{"formula": "TiTaMo2 intermetallic", "sg": "Cmcm, No. 63", "case": "(001) face, 9.0 Å film", "xc": "EAM (force field)", "surface energy per unit area [J/m²]": 1.93}
{"formula": "Nb5Ru3 intermetallic", "sg": "P4/mmm, No. 123", "xc": "PBEsol", "formation energy [eV/atom]": -0.15}